Computed values

Mo(110) surface with a 1/2 ML (2×1) oxygen overlayer in threefold sites, surface Mo atom (bonded to O and 10 Mo, and to Zn of the adsorbate; 1.2 Å below the adsorbate-free surface's top heavy atom) beside intact adsorbed ZnEt2, coverage 0.89 per nm² | r2SCAN on r2SCAN+rVV10 geometries (remark: at best metastable, as a reacted form is lower) | Q_Bader of Mo (ground state): 0.31 e | Mo Bader charge (core-hole state, incl. hole charge): -0.14 e
N-doped monoclinic HfO2 (P21/c) with N on 3.12% of anion sites and charge-compensating vacancies on 1.56% of O sites, stress-free, Hf32O61N2 cell | r2SCAN+rVV10 | mean Z* of Hf: 5.10 e | mean Z* of N: -3.08 e | mean Z* of O: -2.57 e
beta-Ga2O3, missing Ga atom (VGa), on the Ga site with 4 O neighbours at a mean 1.84 Å, net spin 3 μB at charge +2 and 2 μB at charge +1 | DD-r2SCAN (remark: the same atoms are lower as another defect; the spin is unsure) | generalised configuration coordinate offset ΔQ between the +2 and +1 charge states: 2.91 amu^½ Å | maximum atomic displacement between charge states +2 and +1: 0.20 angstrom
W3 cluster adsorbed on clean GaN(10-10), lowest form found, unreacted with the surface | GGA-PBEsol (remark: the same calculation in r2SCAN+rVV10 missed its lab check) | per-atom dissociation energy of the supported cluster into isolated adatoms: 1.06 eV | excess energy per atom relative to the bulk metal: 3.16 eV | Eb = (E_slab + n E_atom − E_cluster/slab)/n: 5.98 eV
gas-phase dissociative electron attachment e⁻ + Ge(CH2tBu)Cl3 → Ge(CH2tBu)Cl2⁻ + Cl | ωB97M-V//ωB97X-D3(BJ) (remark: not checked against measurements) | thermochemical reaction threshold ΔE(0 K): 1.08 eV
Cu (Fm-3m), Si-F pair (Si on Cu's site and F on Cu's site), 108-site supercell, 3.08 Å apart, on lattice sites 2.53 Å apart, sharing no host neighbours | r²SCAN | minimum F-Cu distance: 2.13 angstrom | off-center displacement of F: 0.51 angstrom
wurtzite-structure Al0.75Sc0.25N with 16.7% of its cation sites occupied by La, (0001) film at 0% biaxial strain, one quasi-random Al28Sc12La8N48 cell, single domain | r2SCAN+rVV10 (remark: not checked against measurements) | stiffness coefficient C11: 219 GPa | stiffness coefficient C12: 130 GPa | stiffness coefficient C13: 115 GPa | stiffness coefficient C33: 215 GPa | stiffness coefficient C44: 65 GPa
elementary step CH3CH2CH2CH2* → CH3CH2CH2CH* + H* at the Al/Rh-terminated (110) surface of RhAl | optB88-vdW//rev-vdW-DF2 (remark: not checked against measurements) | reaction energy with each species adsorbed separately: 0.31 eV
the reaction Ru(acac)2(CO)2* → Ru(CH3C(O)CHC(CH2)O)(acac)(CO)2* + H* on Ru(0001) precovered with 1.3 acac per nm², 1.59 nm² cell, acac: acetylacetonate | harmonic transition-state theory on optB88-vdW//rev-vdW-DF2 (remark: the same calculation in rev-vdW-DF2 missed its lab check on clean surfaces' barriers; the barrier may be too high, as the path starts above the reactants' lowest state; any barrier to entering the layer is left out; may be too fast, as any rise to the separated fragments isn't counted) | log10 of the reactive uptake coefficient at 300 °C, excluding site blocking by the layer: 0.0
the gas-phase dissociative electron attachment e⁻ + SrMe2 → SrMe + CH3⁻ | PBE0-D3(BJ)//ωB97X-D3(BJ) (remark: not checked against measurements) | thermochemical reaction threshold ΔE(0 K): 1.96 eV
anatase TiO2 (I41/amd), Al–vacancy complex (AlTi–VO), in its lowest form at each charge | HSE (remark: not checked against measurements) | relaxation volume in charge state +2 with the Fermi level at the valence band maximum: 7.2 Å^3 | relaxation volume (charge state +2, electron reservoir at the CBM): 6.8 Å^3
(101) surface of α-cristobalite SiO2 bearing 2.4 trimethylsiloxy and 2.4 OH groups per square nanometer, C atom (bonded to 3 H and Al; one of 2 alike) of intact adsorbed AlMe2Cl, coverage 0.61 per nm² | PBEsol ΔSCF on r2SCAN+rVV10 geometries (remark: not checked against measurements; one of several forms of this termination) | C 1s binding energy shift relative to C bonded to 3 H and Al in gas-phase AlMe2Cl: -1.90 eV
a-InGaZnO4 at a low density of 5.53 g/cm³, O atom (neighbours In at 2.06 Å (which has 6 O), In at 2.14 Å (5 O), In at 2.16 Å (6 O), In at 2.42 Å (6 O)), defect-free, quenched sample 4, 1 eV broadening, energy scale calibrated to ZnO's measured peak | r2SCAN with half a core hole (remark: not checked against measurements; a learned potential made the glass) | peak absorption cross section at the oxygen K edge (1st peak out of 4): 1.28 Mb | O K-edge XAS peak cross-section (peak 2 of 4): 0.73 Mb | σ_peak (O K-edge XAS, peak 3 of 4): 0.78 Mb | σ_abs at the 4th of 4 O K-edge maxima: 0.71 Mb
SiOₓ glass (x = 1.75, simulated as Si40O70), reaction Si-O + NH3 → Si-NH2 + H-O of one molecule with one Si-O bond, at one 1.63 Å bond picked for a low transition state, with the attacked Si bonded to 4 O, and the leaving O to 2 Si at an angle of 140° to the bond | transition-state theory on r2SCAN+rVV10 (remark: not checked against measurements; the glass is a bond-switching model; no tunnelling or back reaction) | log₁₀(k0/s⁻¹) at 900 °C, with the zero-point term absorbed into the prefactor k0: 13.3
cubic In2O3, Si–O complex (Si_In–O_i), charge 0, spin 1/2, on the In site with 6 O at a mean 2.19 Å, about C1 symmetry, nucleus: O with 4 In at 2.14 to 2.28 Å, 2.6 Å from the atom with the most spin | PBEsol on HSE06 geometries (remark: this charge is never the stable one) | ¹⁷O isotropic hyperfine coupling constant: -7.02 MHz | anisotropic part b of the ¹⁷O hyperfine interaction (A∥ = a_iso + 2b): -6.93 MHz | oxygen-17 quadrupole coupling constant (QCC): 1.75 MHz | ∫(ρ↑ − ρ↓) dV over the atom's Voronoi cell: 0.041 electrons
the reaction SiFI3* → SiI3* + F* on Si-terminated NbSi2(10-12) | rev-vdW-DF2 (remark: this method missed its lab check; the path may rise further; only an estimate, as no saddle converged) | transition-state energy relative to the adsorbed reactant: 0.32 eV | transition-state energy referenced to the vapour-phase reactant: -0.44 eV
amorphous Si3N4 surface with 4.3 NH2 nm⁻² and 4.3 NH nm⁻², reaction N-H* + Ru(tmm)(CO)3 → N-Ru(CO)3(tmm·H)* (Ru(tmm)(CO)3 = tricarbonyl(trimethylenemethane)ruthenium) at a full inhibitor layer of acetylacetone (enol) (bound by Hacac + NH2* → C5H7O2* + NH3; 3.4 per nm²), less one molecule per cell,, 1.16 nm² cell | rev-vdW-DF2//r2SCAN+rVV10 (remark: not checked against measurements; its edge-sharing tetrahedra may be unusually reactive; one patch of a glass that a learned potential made; other bonds change too; the slab has a lower form) | adsorbed-product state energy with respect to the isolated reactants: 0.99 eV
Co (Fm-3m), free-standing 0.46 nm diameter [110] nanowire, 4 atoms per repeat, 300 K, current along the wire | r2SCAN on rescaled PBEsol geometries (remark: not checked against measurements) | ballistic conductance Gb: 3.96 G₀ | conductance per unit cross-section in the ballistic limit: 1.76 ×10¹⁵ S/m² | (G_bal/A)/(G_bal/A)_bulk: 1.35 | bulk-normalized conductivity (CRTA, same τ as bulk): 1.32 | majority-spin fraction of the ballistic conductance: 38 %
wurtzite-structure Al0.67Sc0.33N with 8.33% of its cation sites occupied by B, (0001) film at +2% biaxial strain, one quasi-random Al28Sc16B4N48 cell, single domain | GGA-PBEsol (remark: not checked against measurements) | stiffness coefficient C11: 274 GPa | stiffness coefficient C12: 138 GPa | stiffness coefficient C13: 123 GPa | stiffness coefficient C33: 137 GPa | stiffness coefficient C44: 108 GPa
amorphous In-Ga-O with In:Ga = 3:1, In atom (bonded to 6 O; 3.47 Å from the defect) at interstitial H (charge -1; as a hydroxyl; nearest metals In at 2.6 Å, Ga at 2.6 Å, In at 2.8 Å, In at 2.8 Å and In at 3.1 Å) | r²SCAN (remark: not checked against measurements; a learned potential made the glass; it may ionize in a larger cell; metals trap two of the electrons, and in HSE06 such forms are almost never as stable as charge +1; includes a lasting rearrangement of the glass; without the cell's charged background, about 0.2 eV higher per unit of positive charge; with the core hole its sign may differ) | initial-state In 1s binding energy relative to the average for indium in the defect-free film: -0.22 eV | initial-state In 1s core-level binding energy shift relative to the same atom in the defect-free structure: 0.19 eV
HiPr-amd adsorbed on Ni-terminated δ-Ni2Si(100) (axes b < a < c), HiPr-amd: N,N'-diisopropylacetamidine | rev-vdW-DF2 (remark: this method missed its lab check on binding energies) | ΔG_ads (harmonic approximation, 200 °C, 10 Pa): -0.42 eV | ΔG_ads (harmonic approximation, 300 °C, 10 Pa): -0.10 eV | ΔG_ads (harmonic approximation, 400 °C, 10 Pa): 0.22 eV
Cu atom adsorbed on the Al/Cu-terminated C2/m-CuAl(20-1) surface, ideal cut, cell with β = 125° | GGA-PBEsol (remark: the same calculation in r2SCAN missed its lab check on pure metals' adatoms; a lower form of the defect may exist; another, rearranged cut of this plane is lower; this ideal face wouldn't be stable in equilibrium) | barrier height for migration along the [0-10] direction: 1.08 eV | activation energy for diffusion along [0-10] (formation + migration), stoichiometric crystal at 300 °C: 1.31 eV
gaseous S(OH)2, name: dihydroxosulfur | ωB97M-V//ωB97X-D3(BJ) (remark: not checked against measurements; the ion is at best metastable) | electron affinity E(optimized neutral) − E(optimized anion): -0.05 eV | vertical electron detachment energy of the anion: 2.47 eV
monoclinic HfO2 (P21/c), Sn–vacancy complex (SnHf–VO), on the O site with 3 Hf neighbours at a mean 2.08 Å, net spin 0 μB at charge 0 and 1 μB at charge -1 | DD-r2SCAN (remark: such barriers missed their lab check, and real ones can be far lower) | Marcus barrier for electron capture in charge state 0: 0.03 eV